Simulation summary

When lead(IV) sulfide (P-3m1) is calculated with r²SCAN+rVV10, the enthalpy of formation is -0.09 eV atom⁻¹.